First-principles data

Calculations on Pd9Ni2Au (space group P4/mmm) (at 6 GPa) with PBEsol yield a unit cell dimension a of 3.809 Å, a unit cell dimension c of 11.37 Å, a D_calc of 12.81 g/cm^3, a mean nearest-neighbour (NN) spacing of 2.653 Å, a shortest Pd nearest-neighbour distance of 2.643 Å and a distance from Pd to its farthest first-shell neighbor of 2.769 Å. With r2SCAN, we obtain for Sc2Pd2Pb (space group P4/mbm) (+1.5% biaxial strain in the (110) plane) a unit cell dimension a of 7.658 Å, a unit cell dimension c of 3.370 Å, a D_calc of 8.572 g/cm^3, a mean nearest-neighbour (NN) spacing of 2.824 Å, a shortest Pb nearest-neighbour distance of 2.988 Å and a distance from Pb to its farthest first-shell neighbor of 3.370 Å. With HSE06+D3, we obtain for CIF3 (space group Cmc21, No. 36) (-1.5% (010) biaxial strain) a unit cell dimension a of 7.968 Å, a b lattice parameter of 10.84 Å, a unit cell dimension c of 4.847 Å, a D_calc of 3.109 g/cm^3, a mean nearest-neighbour (NN) spacing of 1.495 Å and a shortest C nearest-neighbour distance of 1.334 Å. Calculations on Ge4Si7C (space group P3m1, No. 156) with r2SCAN yield a unit cell dimension a of 3.790 Å, a unit cell dimension c of 18.65 Å, a D_calc of 3.572 g/cm^3, a mean nearest-neighbour (NN) spacing of 2.282 Å, a shortest C nearest-neighbour distance of 2.016 Å and a distance from C to its farthest first-shell neighbor of 2.255 Å. With r2SCAN, we obtain for Mg2Y3Sn (space group P-3m1) a unit cell dimension a of 5.320 Å, a unit cell dimension c of 6.540 Å, a D_calc of 4.496 g/cm^3, a mean nearest-neighbour (NN) spacing of 3.186 Å, a shortest Y nearest-neighbour distance of 3.165 Å and a distance from Y to its farthest first-shell neighbor of 3.796 Å. With r2SCAN, we obtain for NiAlGe (space group F-43m, No. 216) a unit cell dimension a of 5.587 Å, a D_calc of 6.028 g/cm^3 and a mean nearest-neighbour (NN) spacing of 2.419 Å. Calculations on Co6NiPd (space group Pm, No. 6) with r2SCAN yield a unit cell dimension a of 2.534 Å, a b lattice parameter of 8.190 Å, a unit cell dimension c of 4.346 Å, a D_calc of 9.548 g/cm^3 and a mean nearest-neighbour (NN) spacing of 2.459 Å. With r2SCAN, we obtain for TiAlO3 (space group Pnma) (+3% uniaxial strain along [010]) a unit cell dimension a of 5.142 Å, a b lattice parameter of 7.314 Å, a unit cell dimension c of 4.824 Å, a D_calc of 4.497 g/cm^3, a mean nearest-neighbour (NN) spacing of 1.918 Å and a shortest Ti nearest-neighbour distance of 2.035 Å.